First-principles data

Task: estimate the DFT (LDA) result for hexagonal MoWTe4 (P-6m2, hexagonal) (periodic 1/1 multilayer) (remark: doubtful).
Answer: hole eff. mass (directional harmonic avg.) 1.159 m_e

Q: What does r2SCAN+D3(BJ) give for monoclinic W2TiS5Te (Cm, monoclinic) (remark: doubtful: the gap is so narrow that the bands may be inverted)?
A: The hole eff. mass (directional harmonic avg.) is 1.178 m_e.

Q: What does DFT-r2SCAN give for tetragonal KNa4CuO2Se (P4/mmm, tetragonal) (remark: doubtful)?
A: The hole eff. mass (directional harmonic avg.) is 2.152 m_e.

Q: What does DFT-PBEsol give for Rb2SBr4 (I4/mmm) (remark: doubtful)?
A: The hole eff. mass (directional harmonic avg.) is 5.794 m_e.

Q: What does PBEsol+D3(BJ) give for orthorhombic I3F (Cmc21, orthorhombic)?
A: The hole eff. mass (directional harmonic avg.) is 1.151 m_e.

Q: What does EV93 give for orthorhombic BaGeF4 (Amm2, orthorhombic) (remark: doubtful)?
A: The hole eff. mass (directional harmonic avg.) is 2.642 m_e.

Task: estimate the DFT-r2SCAN result for Ba3SrTa2Se9 (P-3m1).
Answer: hole eff. mass (directional harmonic avg.) 0.624 m_e

Task: estimate the DFT-r2SCAN result for CaNbOsGa (F-43m) (remark: doubtful).
Answer: hole eff. mass (directional harmonic avg.) 0.871 m_e

Q: What does N12 give for rhombohedral CsTl2BiF6 (R3, rhombohedral) (remark: doubtful)?
A: The hole eff. mass (directional harmonic avg.) is 3.164 m_e.

Task: estimate the PBEsol+U+SOC result for trigonal SrFe2O6 (P-31m, trigonal) (remark: not the ground state; doubtful).
Answer: hole eff. mass (directional harmonic avg.) 2.118 m_e

Task: estimate the rMS-RPBEl result for rhombohedral Ga4AlSb5 (R3m, rhombohedral) (remark: doubtful: the gap is so narrow that the bands may be inverted).
Answer: hole eff. mass (directional harmonic avg.) 0.048 m_e

Task: estimate the DFT-r2SCAN result for rhombohedral Pb3GeSe4 (R-3m, rhombohedral) (remark: doubtful).
Answer: hole eff. mass (directional harmonic avg.) 0.116 m_e